- BiPb3O4F (P4mm): rev-vdW-DF2 E_form -1.40 eV/atom
- Mn2O4H (Pmn21): r2SCAN+rVV10 E_form -1.86 eV/atom
- YbHBr (P4/nmm): DFT (r2SCAN) bulk elastic modulus 23 GPa
- AuLiCs2Cl6 (I4/mmm): r2SCAN+rVV10 E_form -1.60 eV/atom
- ZrCoLi2O4 (I-4m2): DFT (r2SCAN) magnetization M 0.00 μB/atom
- wurtzite MnO: DFT (r2SCAN) E_form -1.90 eV/atom [observed: MnO (Fm-3m): formation enthalpy -90.8 kcal/mol (298 K)]
- WMg2Te2Cl4 (R3m): DFT (r2SCAN) mean atomic volume 24.6 Å3/atom
- NdAsO4 (I41/amd): PET-OMat, Reuss's bound at 300 K (on a structure that the potential relaxed and DFT didn't) Reuss bulk modulus at 300 K from a machine-learning interatomic potential 106 GPa
- GaSrSiH (P3m1): hybrid DFT (HSE06) theoretical smallest direct band-gap energy E_g,dir 1.73 eV
- MnRe2B2 (P4/mbm): DFT (PBE) E_form -0.24 eV/atom
- LiAgBaF6 (I-4): hybrid DFT (HSE06) theoretical band-gap energy 2.10 eV
- LiSn2P2 (P-3m1): DFT (r2SCAN) E_form -0.23 eV/atom
- AlNaSiC2 (P3m1): hybrid DFT (HSE06) E_form 0.03 eV/atom
- AgLi2NaS2 (Ibam): DFT (PBE) E_form -0.99 eV/atom
- AgNaO2 (C2/m): hybrid DFT (HSE06) theoretical smallest direct band-gap energy E_g,dir 2.68 eV
- MoLi2O4 (Fddd), no spin: DFT (r2SCAN) density ρ 2.68 g/cm3, cohesion energy 5.16 eV/atom [observed: MoLi2O4 (R-3): density 3.03 g/cm³ (single crystal)]